Calculated properties

| Compound | Symmetry | System | Theory | Work function [eV] |
|---|---|---|---|---|
| (010) GeScSiV surface | Pmc21 | 5.1 Å film | DFT (PBEsol) | 4.41 |